DFT results

cementite-type Pd3P (010), 7.4 Å thick | PBEsol | density of states within about 0.2 eV of the Fermi level 0.398 states/eV per atom